Computed values

Crystal  Space group  System  Method  Remark  Hole mass (harmonic mean over directions) [m_e]
SiSSe  P21/c, No. 14  +1% strain applied along the [001] axis  GLLB-SC  doubtful  2.144
corundum-type In2O3  R-3c, No. 167  under +1.5% shear between [0001] and [1-100]  HSE06  doubtful  1.498
monoclinic Ag2CO3  -  +1% strain applied along the [001] axis  LDA  doubtful  1.280
InSO3H  P-1, No. 2  -  optB86b-vdW  doubtful  1.870